Simulation summary

We ran SevenNet-0 (machine-learned potential) on V3PtN [#221] and found that its polycrystalline longitudinal elastic wave velocity v_l is 5.869 km s⁻¹, its S-wave velocity of the polycrystalline material is 2.665 km s⁻¹ and its elastic Debye temperature θ_D is 385.1 K.
When Hf3Zr3Rh4Cu2 [#139] is calculated with DFT-PBEsol, the polycrystalline longitudinal elastic wave velocity v_l is 4.555 km s⁻¹, the S-wave velocity of the polycrystalline material is 2.031 km s⁻¹ and the elastic Debye temperature θ_D is 265.8 K.
When Al4PAs3 [#6] is calculated with DFT-r2SCAN, the polycrystalline longitudinal elastic wave velocity v_l is 6.436 km s⁻¹, the S-wave velocity of the polycrystalline material is 3.664 km s⁻¹ and the elastic Debye temperature θ_D is 431.1 K.
We ran DFT-PBEsol on Fr3CsAt4 [#229] and found that its polycrystalline longitudinal elastic wave velocity v_l is 1.788 km s⁻¹, its S-wave velocity of the polycrystalline material is 1.035 km s⁻¹ and its elastic Debye temperature θ_D is 92.46 K.
We ran DFT-PBEsol on Sc3RuRh2 [#164] and found that its polycrystalline longitudinal elastic wave velocity v_l is 5.714 km s⁻¹, its S-wave velocity of the polycrystalline material is 3.021 km s⁻¹ and its elastic Debye temperature θ_D is 398.8 K.
We ran SevenNet-0 (machine-learned potential) on AgICl6 [#225] and found that its polycrystalline longitudinal elastic wave velocity v_l is 3.383 km s⁻¹, its S-wave velocity of the polycrystalline material is 0.917 km s⁻¹ and its elastic Debye temperature θ_D is 94.93 K.
When YAgNi [#74] is calculated with DFT-PBEsol, the polycrystalline longitudinal elastic wave velocity v_l is 4.485 km s⁻¹, the S-wave velocity of the polycrystalline material is 2.213 km s⁻¹ and the elastic Debye temperature θ_D is 284.1 K.
When TaNbNi [#46] is calculated with DFT-PBEsol, the polycrystalline longitudinal elastic wave velocity v_l is 5.170 km s⁻¹, the S-wave velocity of the polycrystalline material is 2.517 km s⁻¹ and the elastic Debye temperature θ_D is 339.6 K.